Calculated properties

the aqueous equilibrium [Al(C2H4NO2)(H2O)4]²⁺ + C2H4NO2⁻ ⇌ [Al(C2H4NO2)2(H2O)2]⁺ + 2 H2O, ligand, in any protonation state: glycinate; ωB97M-V/SMD//B3LYP-D4 with 12 explicit outer waters (remark: this method missed its lab check; the method's mean absolute error on like measurements is 2.5 log units); log10 of the binding constant at 25 °C: 7.5; standard Gibbs energy of reaction at 25 °C: -42.7 kJ/mol
rhombohedral LaAlO3, v_Al-Hf_Al associate, charge -2, atom: O with 1 Al at 1.80 Å and 4 La at 2.38 to 2.73 Å, 2.1 Å from the defect; PBEsol ΔSCF on r2SCAN geometries (remark: such values missed their lab check); core-level O 1s binding-energy shift (relative to the perfect crystal): -1.06 eV
amorphous 4:2:3 indium-gallium-zinc oxide, metal with a share of the trapped electrons at an O vacancy holding one H (charge -1; with two electrons trapped on metals); LAK on r2SCAN geometries (remark: such values missed their lab check; a learned potential made the glass; most sites may ionize in a larger cell; most sites are probably less stable than at charge +1); size of the quadrupole coupling C_Q of ⁶⁷Zn (mean over 5 sites where that is Zn): 16.4 MHz; size of the quadrupole coupling C_Q of ⁶⁷Zn (lowest of 5 sites where that is Zn): 11.3 MHz; size of the quadrupole coupling C_Q of ⁶⁷Zn (highest of 5 sites where that is Zn): 26.5 MHz; scatter (1σ) of the size of the quadrupole coupling C_Q of ⁶⁷Zn (over 5 sites where that is Zn): 5.9 MHz
monoclinic HfO2 (P21/c), W on Hf's site next to Zr on Hf's site, charge +2; r2SCAN meta-GGA; Bader charge of Hf (one atom 4.1 Å from the defect's centre): 2.66 e; Bader charge of Hf (one atom 4.5 Å from the defect's centre): 2.66 e; Bader charge of Hf (one atom 4.7 Å from the defect's centre): 2.67 e
gaseous Ni(CO)3(NMe3), name: tricarbonyl(trimethylamine)nickel; binary-encounter-Bethe (BEB) theory on G0W0 levels//ωB97X-D3(BJ) (remark: not checked against measurements); total electron-impact ionization cross section at 50 eV: 21.9 Å²; total electron-impact ionization cross section at 70 eV: 24.2 Å²; total electron-impact ionization cross section at 100 eV: 24.6 Å²; total electron-impact ionization cross section at 200 eV: 21.2 Å²; total electron-impact ionization cross section at 500 eV: 13.4 Å²; total electron-impact ionization cross section at 1000 eV: 8.45 Å²
Cl/diamond(100), coverage 4.0 Cl nm⁻², adsorbed on the clean 2×1 reconstruction with symmetric dimers, reaction 1/2 Cl2(g) → Cl(surface), surface unit cell of 1.01 nm²; r2SCAN+rVV10 (remark: this method missed its lab check on metals; r2SCAN+rVV10's magnetism here may be an artefact); mean reaction energy (from zero up to this coverage): -2.28 eV; mean reaction energy (from 2.0 per nm² up to this coverage): -2.28 eV
Ta3B4 (Immm), (110)-oriented single crystal, current in the (110) plane at 90° to [1-10], completely diffuse boundary scattering at the surfaces; r2SCAN + a Boltzmann size-effect model (remark: not checked against measurements; its bulk resistivity comes from a calculation that missed its lab check); square-wire resistivity at 295 K (5 nm wide): 35.3 μΩ cm; square-wire resistivity at 295 K (10 nm wide): 23.1 μΩ cm; square-wire resistivity at 295 K (20 nm wide): 17.0 μΩ cm
wurtzite ZnO:Ti with 4.17% cation-site substitution and 4.17% of cation sites vacant for charge compensation, zero stress, single Zn44Ti2O48 SQS, lowest-energy unconstrained switching path found, 48 f.u. reversed; DFT (PBEsol) (remark: not checked against measurements); switching barrier: 39.4 meV per formula unit
reaction MoCp2* + H* → Mo(Cp)* + CpH* on Si-terminated hexagonal MoSi2(10-11); optB88-vdW//rev-vdW-DF2 (remark: this method puts whole depositions too far uphill; the surface itself rearranges); reaction energy (each species adsorbed separately): -0.28 eV
zinc-blende GeSi (F-43m), Au_Si center, modeled as ordered, charge state q = -1; HSE06 (partly with r2SCAN force constants) + T-matrix (remark: not checked against measurements; rough, as its electronic state depends on the k-points; the real, disordered material conducts heat much less well; the force constants are rough); lowest resonant phonon-scattering frequency (sharp or broad, from the scattering phase shifts): 1.4 THz
rutile (TiO2), Ru_Ti center, charge +1, spin 3/2, about D2h symmetry, nucleus: O with 3 Ti at 1.95 to 1.97 Å, 3.55 Å from the atom with the most spin, mean of 4 alike; r2SCAN on HSE06 geometries (remark: in a test radical the isotropic part was over 25% off the all-electron value); isotropic ¹⁷O hyperfine coupling a: -0.49 MHz; axial ¹⁷O hyperfine coupling b (A∥ = a + 2b): 0.27 MHz
TiAl3 (I4/mmm), D0₂₂ phase; r2SCAN meta-GGA; lattice constant a: 3.821 Å; lattice constant c: 8.559 Å
RuAl (Pm-3m), random substitution of ruthenium by zinc, concentration 6% on the ruthenium sublattice, 2.8 per 100 sites overall; LDA on PBEsol geometries; density of states at the Fermi level: 0.72 states/(eV atom)
TaSi2 (P6222), vacancy-assisted Rh migration, substitutional on the Ta site, paired with V_Ta; r2SCAN meta-GGA (remark: not checked against measurements); solute-vacancy binding energy (positive if they attract): 0.30 eV
amorphous SiO2 with 4.1 OH per nm², loss peak (mostly the O-H stretch of OH bonded to Si) in the infrared difference spectrum (after less before, reacting groups only, field normal to the surface, 20 cm-1 line width) of the step O-H* + SiMe3(NC4H8) → O-SiMe2(NC4H8)* + CH4, 1.5 nm² cell; r2SCAN+rVV10 (remark: not checked against measurements; one small patch, and a learned potential made the glass; the product may have lower forms); infrared intensity lost (per cell, as that of one line of the same height): 110 km/mol
atomic N adsorbed on GaN(10-10), with one F on each top Ga and one H on each top N, coverage 1.01 per nm², reacted: NH (with H from the surface, on Ga and N); rev-vdW-DF2//r2SCAN+rVV10 (remark: not checked against measurements; other products may be lower); reactive adsorption energy from the gas (negative if exothermic): -2.24 eV
Ti2AlN (P63/mmc), Mn+1AXn (MAX) phase, pulled along [0001], remaining stress components fully relaxed; r2SCAN meta-GGA; transverse strain (perpendicular to the load and to [2-1-10], at 15% tensile strain): -1.9 %; transverse strain (perpendicular to the load and to [2-1-10], at 17.5% tensile strain): -2.0 %; transverse strain (perpendicular to the load and to [2-1-10], at 20% tensile strain): -2.1 %; transverse strain (perpendicular to the load and to [2-1-10], at 22.5% tensile strain): -2.1 %; transverse strain (perpendicular to the load and to [2-1-10], at 25% tensile strain): -2.2 %
amorphous oxide of Ga and Zn in the atomic ratio 1:1, O atom (bonded to 1 Ga and 2 Zn; 2.68 Å from the defect) at interstitial H (charge -1; as H on metal; nearest metals Ga at 1.6 Å, Zn at 1.7 Å, Zn at 2.7 Å, Ga at 2.7 Å and Ga at 3.2 Å); r2SCAN meta-GGA (remark: such values missed their lab check; a learned potential made the glass; usually not the lowest form at this charge; includes a lasting rearrangement of the glass); quadrupole coupling C_Q of ¹⁷O: 4.38 MHz; field-gradient asymmetry η: 0.80
wurtzite AlN (P63mc), Sc on Al's site next to Ti on Al's site, charge 0, spin 1/2, about Cs symmetry, nucleus: Al with 4 N at 1.85 to 1.90 Å, 3.19 Å from the atom with the most spin, mean of 2 alike; PBEsol on HSE06 geometries; quadrupole coupling eQVzz/h of ²⁷Al: 2.41 MHz; net spin on the atom (in its Voronoi cell): 0.008 electrons
gaseous NbCl5(NCMe), name: (acetonitrile)pentachloroniobium; ωB97X-D3(BJ); shortest Nb-Cl distance (center to ligand): 2.245 Å; longest Nb-Cl distance (center to ligand): 2.314 Å; Nb-N distance: 2.311 Å; smallest Cl-Nb-Cl angle: 89 degrees; largest Cl-Nb-Cl angle: 164 degrees; smallest Cl-Nb-N angle: 82 degrees
interstitial H near the Al2O3/As-terminated GaAs(001) interface, 8.8 Å into the GaAs from interface 1, the upper As-terminated (001) face of GaAs against Al2O3, bonded to 1 As + 1 Ga at charge +1, bonded to 1 Ga at charge -1; r2SCAN meta-GGA (remark: one site in one model; shallow levels aren't counted); stable charge with the Fermi level at the VBM of GaAs: 1 e; stable charge with the Fermi level at the CBM of GaAs: -1 e
gas-phase dissociative electron attachment e⁻ + GeMe3(NiPr2) → GeMe2(NiPr2) + CH3⁻; B2GP-PLYP-D3(BJ)//ωB97X-D3(BJ) (remark: not checked against measurements); thermochemical threshold energy at 0 K: 3.26 eV
N_O with added F near the a-SiO2/a-InGaZnO4 interface, a-InGaZnO4 side of interface 1, d = 3.0 Å; HSE06 hybrid DFT (remark: one site in one model; its depth differs with its charge; not checked against measurements); binding energy (positive if bound) relative to a free F atom (charge -1 before and after): 2.11 eV
4H-SiC(000-1) (top C atoms each bonded to one H) after replacing 9.2 H/nm² with Cl, removal of one surface atom as SiCl4(g), surface unit cell of 0.98 nm²; rev-vdW-DF2//r2SCAN+rVV10 (remark: not checked against measurements; a rebuilt layer, which a real surface needn't reach; an upper bound; its electronic state is in doubt; on the hexagonally stacked one of this polytype's two terraces); removal energy (at the easiest site found, with any ligands taken from the surface): 6.95 eV
O vacancy with added F near the SiO2/Si(001) interface (model 3), a-SiO2 side of interface 1, d = 0.4 Å; r2SCAN meta-GGA (remark: one site in one model; the passivant doesn't stay bonded at the defect; its rebonding leaves an atom further out short of a bond; its depth differs with its charge; not checked against measurements); binding energy (positive if bound) relative to interstitial F 5.2 Å into the amorphous SiO2 (Fermi level at mid-gap of Si): 1.38 eV; binding energy (positive if bound) relative to interstitial F 5.2 Å into the amorphous SiO2 (Fermi level at the CBM of Si): 1.00 eV
amorphous HfO2/monolayer WSe2 stack, W atom (bonded to 1 H at 1.69 Å and 5 Se at 2.51 to 2.54 Å; bonded to the added H; 3.1 Å into the monolayer WSe2 from the other interface) at a Se vacancy with added 2 H (charge 0; 2.0 Å into the monolayer WSe2 from the interface) in a stack; r2SCAN ΔSCF on HSE06+D3(BJ) geometries (remark: atoms' shifts narrowly missed their lab check; one small model of the interface); core-level W 4f binding-energy shift (relative to the mean line inside the monolayer WSe2 without the defect): -0.29 eV
amorphous In-Ga-Zn oxide (In:Ga:Zn = 3:2:1), In atom (bonded to 5 O; 3.86 Å from the defect) at an O vacancy holding one H (charge +1; as H on metal; the missing O was bonded to 2 In, 1 Ga and 1 Zn; nearest metals In at 2.0 Å, In at 2.1 Å, Ga at 2.7 Å, Zn at 2.9 Å and Zn at 3.0 Å); r2SCAN meta-GGA (remark: such values missed their lab check, which had only other elements; a learned potential made the glass); quadrupole coupling C_Q of ¹¹⁵In: 221 MHz; field-gradient asymmetry η: 0.40
regular Si atom (as a self-trapping site) near the interface of SiO2 on Si3N4, layer: amorphous Si3N4, distance from interface 1: 5.4 Å, bonded atoms: 4 N; HISS (remark: one site in one model; the carrier is trapped on other atoms nearby; not converged with the cell's size; the same calculation in HSE06 missed its lab check); effective correlation energy U (charge -1): 0.84 eV
wurtzite Al0.67Sc0.33N(0001) thin-film capacitor with its top and bottom Mo(110) electrodes shorted together, 8 cation planes thick, ordered alloy with zigzag chains of the rarer cation, bcc Mo strained to fit the film, abrupt single-domain model, with Al in place of the metal of the electrode's first plane at its top interface, polarized toward the top interface, planes counted from the interface that the polarization points away from; r2SCAN+rVV10 (remark: not checked against measurements; an electrode reconstructed); density of states at the Fermi level in cation plane 1: 0.040 per eV per cation; density of states at the Fermi level in cation plane 2: 0.0043 per eV per cation; density of states at the Fermi level in cation plane 3: 0.00055 per eV per cation; density of states at the Fermi level in cation plane 4: 7.9e-05 per eV per cation; density of states at the Fermi level in cation plane 5: 0.00014 per eV per cation; density of states at the Fermi level in cation plane 6: 0.00068 per eV per cation
H-covered Ge(111) with one adatom bound to each topmost Ge, etch step (*Ge)GeH2Cl → *GeH + GeHCl(g) (GeHCl leaving), 1.25 nm² supercell; HSE06-D3(BJ)//r2SCAN+rVV10 (remark: r2SCAN+rVV10 missed its lab check on barriers; the products lie above the transition state; the saddle covers only part of the step); activation barrier: 1.62 eV; overall barrier (largest rise from any state to a later one, desorption included): 1.94 eV
amorphous Al2O3/monolayer WSe2 stack, O atom (bonded to 2 Al at 1.68 to 1.72 Å with an angle of 116°; 0.0 Å from the defect's centre; 1.5 Å into the amorphous Al2O3 from the interface) at an O dangling bond (backed by two Al) (charge -1; 1.5 Å into the amorphous Al2O3 from the interface) in a stack; HSE06 ΔSCF on HSE06+D3(BJ) geometries (remark: atoms' shifts narrowly missed their lab check; one small model of the interface); core-level O 1s binding-energy shift (relative to the same atom without the defect): -4.01 eV
adsorbate-free TiN(100), ordered monolayer of the carboxylic acid C12H22O2 (R-COOH → RCOO* + ½ H2, R = undec-10-enyl), surface density 4.48 molecules per nm², 2 in each cell; rev-vdW-DF2 (remark: this kind of calculation missed its lab check; such changes were mostly too negative); change in work function on coating: 0.44 eV